Simulation summary

Compound, Space group, Method, Net magnetic moment [μB/atom]
Zr3WN6, Ia-3, r²SCAN, 0.00